Compound, Space group, Theory, Result
C₁₄H₁₇N₃O₂, C2, r²SCAN+rVV10, nearest neighbours (H–O) 0.98 Å; nearest neighbours (C–H) 1.08 Å; nearest neighbours (N–N) 1.13 Å; nearest neighbours (C–O) 1.22 Å; nearest neighbours (C–C) 1.39 Å
Ta2PdSe4S2, C2/m, r²SCAN+rVV10, quadrupole coupling size (S) 3.06 MHz; highest NQR line (S) 1.70 MHz
K2OsCOBr5, Pnma, r²SCAN+rVV10, "electrons per atom (filled shells, K 3p) 6.0; band centre from the valence band top (filled shells, K 3p) -12.82 eV; electrons per atom (filled shells, Os 5d) 6.4; band centre from the valence band top (filled shells, Os 5d) -2.61 eV; electrons per atom (filled shells, C 2p) 2.2; band centre from the valence band top (filled shells, C 2p) -6.02 eV"
Sc₄Rh₂PtGa, R3̄m, r2SCAN, mean Bader charge (Sc) 1.58 e; mean Bader charge (Rh) -1.65 e; mean Bader charge (Pt) -1.95 e; mean Bader charge (Ga) -1.08 e
Hf₆Co₅Ni, Immm, r2SCAN, states at the Fermi level per eV per atom of its element (Hf 5d) 0.55; states at the Fermi level per eV per atom of its element (Co 3d) 0.22; states at the Fermi level per eV per atom of its element (Ni 3d) 0.60
AgInAl₄Te₈, C2, r²SCAN with spin–orbit coupling, valence split off energy 0.49 eV; valence spin splitting 0.00 meV; valence spin splitting coefficient α 0.10 eV Å; conduction spin splitting 4 meV; conduction spin splitting coefficient α 0.30 eV Å
Zn₄O₃S, I4̄2m, r2SCAN, bulk over shear modulus 3.18; longitudinal sound speed 5.82 km/s; transverse sound speed 2.74 km/s; mean sound speed 3.09 km/s; Debye temperature 387 K; minimum lattice thermal conductivity 1.1 W/(m K)
RaBrF, P4/nmm, r²SCAN+rVV10, electron density of states mass 0.60 m_e; effective density of conduction states at 300 K 1.2e+19 per cm³; distance to the next conduction band 0.02 eV; hole mass 3.0 m_e; hole density of states mass 6.1 m_e; effective density of valence states at 300 K 3.8e+20 per cm³
FeMo₃S₄, P1̄, r2SCAN, largest spin moment within a sphere 3.28 μB
TaRuS₄, Amm2, r²SCAN+rVV10, energy of formation -0.9 eV per atom
Y3InN, P63/mmc, r2SCAN, net moment 0.2 μB per atom
lithiowodginite (LiTa₃O₈), -, r2SCAN, elastic constant (C11) 202 GPa; elastic constant (C12) 81.8 GPa; elastic constant (C13) 83.2 GPa; elastic constant (C22) 195 GPa; elastic constant (C23) 65.6 GPa; elastic constant (C33) 229 GPa
Ca₃YMg₄, P4/mmm, r2SCAN, resistivity times mean free path along worst axis 17.1 ×10⁻¹⁶ Ω m²; spin polarisation of current -6 %
IrPd₇Pt₄, P3̄m1, r2SCAN, site moments (Ir) -0.10 μB
FeAu2F8, P21/c, r²SCAN+U, calculated whole band gap of the insulating spin 1.85 eV
Mg₂CuAl₃, P6₃/mmc, r2SCAN, interband ε2 (0.5 eV) 110; interband ε2 (0.75 eV) 112; interband ε2 (1 eV) 68; interband ε2 (1.25 eV) 52; interband ε2 (1.5 eV) 43; interband ε2 (2 eV) 31
Mg₅RhPt₄, P4/mmm, r2SCAN, calculated band gap with spin-orbit coupling 0.00 eV
MgPd₂As, Cmcm, r2SCAN, width of hyperbolic range 0.00 eV; mean interband ε2 from 800 to 2500 nm 31
Rb₂CePaS₄, P2/m, r²SCAN+rVV10, "sizes of spin moments (with spin-orbit coupling, Ce) 1.07 μB; sizes of spin moments (with spin-orbit coupling, Pa) 1.11 μB"
Mg₆Rh₂Au, P3̄m1, r2SCAN, resistivity times mean free path along worst axis 13.0 ×10⁻¹⁶ Ω m²
La3Rh3Te4, I-43d, r2SCAN, "electrons per atom (filled shells, Te 5s) 1.7; band centre from the Fermi level (filled shells, Te 5s) -11.59 eV; electrons per atom (filled shells, Te 5p) 4.3; band centre from the Fermi level (filled shells, Te 5p) -3.41 eV"
NbGaGe, Cmcm, r2SCAN, plasma frequency 3.05 eV; rms Fermi velocity 4.92 ×10⁵ m/s; resistivity times mean free path 27.1 ×10⁻¹⁶ Ω m²; lowest plasma frequency 2.58 eV; highest plasma frequency 3.75 eV; resistivity times mean free path along best axis 18.7 ×10⁻¹⁶ Ω m²
Ca2ZnSb2, P21/c, r²SCAN+rVV10 shifted to the HSE06 gap, refractive index at 589 nm (at 39° from c) 4.20; refractive index at 589 nm (at 39° from a) 4.52; refractive index at 589 nm (along b) 4.68
CsSrScBr₆, P3̄1c, r²SCAN+rVV10, quadrupole coupling size (Sr) 16.1 MHz; highest NQR line (Sr) 2.68 MHz; field gradient Vzz (Sc) -0.44 ×10²¹ V/m²; field gradient's asymmetry (Sc) 0.00; quadrupole coupling size (Sc) 2.32 MHz; highest NQR line (Sc) 0.497 MHz
Ti₈C₃ON₃, R3̄m, r2SCAN, colour CIELAB (L*) 74; colour CIELAB (a*) 3; colour CIELAB (b*) 10; colour CIELAB (C*) 10
Cd(SH)Br, P6₃mc, r²SCAN+rVV10 shifted to the HSE06 gap, refractive index at 589 nm (across c) 2.12; refractive index at 589 nm (along c) 2.05
LiYUS₄, Imma, r²SCAN+rVV10, energy of formation -1.9 eV per atom
PdAuZn₆, C2/m, r2SCAN, width of hyperbolic range 0.00 eV; mean interband ε2 from 800 to 2500 nm 37
Sr₁₀As₄O₃, I4/mmm, r²SCAN+rVV10, interband ε2 (0.5 eV) 23; interband ε2 (0.75 eV) 11; interband ε2 (1 eV) 5.8; interband ε2 (1.25 eV) 2.3; interband ε2 (1.5 eV) 0.83; interband ε2 (2 eV) 0.22
LaCdSnH, P4/nmm, r2SCAN, field gradient Vzz (Sn) 6.88 ×10²¹ V/m²; field gradient's asymmetry (Sn) 0.00; field gradient Vzz (H) -0.14 ×10²¹ V/m²; field gradient's asymmetry (H) 0.00; quadrupole coupling size (H) 0.0095 MHz; highest NQR line (H) 0.0072 MHz
PbUTe2O8, P21/c, r²SCAN+rVV10, mean electron mass 27.00 electron masses
La4AuAl3, P4/mmm, r2SCAN, elastic constant (C11) 73.1 GPa; elastic constant (C12) 35.8 GPa; elastic constant (C13) 52.9 GPa; elastic constant (C33) 59.3 GPa; elastic constant (C44) 35.0 GPa; elastic constant (C66) 46.3 GPa